DFT results

compound	case	functional	remark	principal component of A(¹⁷O) with the smallest absolute value [MHz]	¹⁷O A-tensor eigenvalue of intermediate magnitude [MHz]	largest-magnitude principal value of the ¹⁷O hyperfine tensor [MHz]	A_iso^core(¹⁷O) [MHz]
baddeleyite-type HfO2	complex formed by a C atom occupying an O lattice site and a Zr atom occupying a Hf lattice site, charge -1, spin 1/2, on the O site with 4 Hf at a mean 2.20 Å, about C1 symmetry, nucleus: O with 4 Hf at 2.13 to 2.28 Å, 2.66 Å from the atom with the most spin	HSE06	this charge is never the stable one	-4.01	-4.48	-18.2	3.46